Computed values

We ran LDA on HfZr3S8 in P-4m2 and found that its average electron effective mass is 0.22 mₑ.

When HfZrO<sub>4</sub> in P-4m2 (uniaxial ε_[001] = +3%, ε<sub>⊥</sub> = 0) is calculated with PBE, the average electron effective mass is 0.97 mₑ.

When Zr3Si3N8 in C2 is calculated with revPBE, the average electron effective mass is 0.67 mₑ.

We ran PBEsol+D3(BJ) on cubic CsPbBr<sub>3</sub> (+1.5% [110]/[001] shear strain) and found that its average electron effective mass is 0.20 mₑ.

When PbZnI<sub>4</sub> in P3m1 is calculated with PBE+D3(BJ), the average electron effective mass is 0.46 mₑ.

When HfSiC<sub>2</sub> in P6<sub>3</sub>mc is calculated with PBEsol, the average electron effective mass is 0.48 mₑ.

When CsFeS<sub>2</sub> in Immm (uniaxial ε_[010] = +1.5%, ε<sub>⊥</sub> = 0) is calculated with PBE (remark: doubtful: it relaxed to a cell whose proportions differ from the given one's by over 8%), the average electron effective mass is 3.21 mₑ.

When pre-perovskite PbTiO<sub>3</sub> in I4/m is calculated with PBEsol+U, the average electron effective mass is 2.32 mₑ.

When Li3AsO4 in Pmn21 (+1.5% biaxial strain in the (001) plane, other dimensions held) is calculated with r2SCAN+D4, the average electron effective mass is 0.60 mₑ.

When Li<sub>2</sub>TaPO<sub>6</sub> in R-3 is calculated with r2SCAN, the average electron effective mass is 1.31 mₑ.

We ran rev-vdW-DF2 on Al<sub>2</sub>B<sub>4</sub>N<sub>3</sub>As<sub>3</sub> in Amm2 (remark: doubtful) and found that its average electron effective mass is 0.66 mₑ.

When Na<sub>2</sub>H<sub>2</sub>OSe in Pm (at 4 gigapascals) is calculated with PBE+D3(BJ), the average electron effective mass is 0.34 mₑ.

We ran PBE+D3(BJ) on Sn<sub>5</sub>MgO<sub>6</sub> in P4mm (biaxially strained by -0.8% in the (001) plane) and found that its average electron effective mass is 0.35 mₑ.

We ran r2SCAN+D3(BJ)-ATM on YGa3O6 in R3 and found that its average electron effective mass is 0.31 mₑ.

We ran PBE on zinc-blende SiGe (biaxially strained by -0.75% in the (001) plane) and found that its average electron effective mass is 0.27 mₑ.

When CsCl-type CsI in Pm-3m (at 2 gigapascals) is calculated with r2SCAN, the average electron effective mass is 0.46 mₑ. As measured, CsI (CsCl type, Pm-3m) at ambient pressure has an electron mass of 0.96 m_e (polaron mass).

We ran PBE on BaSnP<sub>2</sub>O<sub>8</sub> in C2/m (uniaxial ε_[001] = +2.4%, ε<sub>⊥</sub> = 0) and found that its average electron effective mass is 0.70 mₑ.

We ran PBEsol on MnZn<sub>2</sub>S<sub>3</sub> in I-4m2 (remark: doubtful) and found that its average electron effective mass is 0.75 mₑ.

When Al<sub>2</sub>BN<sub>3</sub> in P6<sub>3</sub>mc (at 8 gigapascals) is calculated with GLLB-SC (remark: doubtful), the average electron effective mass is 0.39 mₑ.

We ran PW91 on CsScOS in Pmm2 (remark: doubtful) and found that its average electron effective mass is 0.52 mₑ.

We ran PBE on Cd2MgSe3 in P3m1 (+4.5% uniaxial strain along [1-100], other dimensions held) and found that its average electron effective mass is 0.10 mₑ.

When a 2D sheet of Ge<sub>2</sub>PBr (biaxially strained in plane by -1%) is calculated with LDA (remark: doubtful), the average electron effective mass is 0.32 mₑ.

We ran r2SCAN on BaSrZr<sub>2</sub>O<sub>6</sub> in P4/mmm (biaxially strained by +1.2% in the (001) plane) and found that its average electron effective mass is 0.52 mₑ.

We ran LDA on La<sub>3</sub>NbO<sub>7</sub> in Cmcm (uniaxial strain ∥ [100]: +1.2%) (remark: doubtful) and found that its average electron effective mass is 1.53 mₑ.

We ran PBE+D3(BJ) on Ag<sub>2</sub>MgGeS<sub>4</sub> in I-4 and found that its average electron effective mass is 0.18 mₑ.

We ran PBEsol on Ga<sub>3</sub>AlN<sub>4</sub> in Amm2 (uniaxial strain ∥ [010]: +2%) and found that its average electron effective mass is 0.19 mₑ.

We ran PBEsol on Sc2In2Al3N7 in R3m (-1.5% biaxial strain in the (0001) plane) and found that its average electron effective mass is 0.50 mₑ.

We ran PBE on Zn<sub>2</sub>SnGeO<sub>6</sub> in R3 (biaxially strained by +0.75% in the (0001) plane) and found that its average electron effective mass is 0.18 mₑ.

When Li5PS4Cl2 in Amm2 is calculated with r2SCAN, the average electron effective mass is 1.18 mₑ.

When PbGeSi<sub>2</sub>O<sub>8</sub> in Pm is calculated with PBE, the average electron effective mass is 0.31 mₑ.

We ran PBE on hexagonal WO<sub>3</sub> in P6/mmm (uniaxial strain ∥ [11-20]: -1%) and found that its average electron effective mass is 0.26 mₑ. Experimentally, unstrained WO3 (P21/c) has an electron mass of 0.9 m_e (298 K, approximate value).

When Bi2Se3 in Pnma (-4.5% biaxial strain in the (010) plane) is calculated with rev-vdW-DF2, the average electron effective mass is 0.19 mₑ. As measured, unstrained Bi2Se3 (R-3m) has an electron mass of 0.16 m_e (density-of-states, from transport, extrapolated to band edge).